DFT results

CH2CHCH adsorbed on the Cu(111) surface
functional: rev-vdW-DF2
shortest bond from adsorbate C to surface Cu: 1.97 Å
longest C-H bond length within the adsorbate: 1.11 Å
longest C-C bond length within the adsorbate: 1.45 Å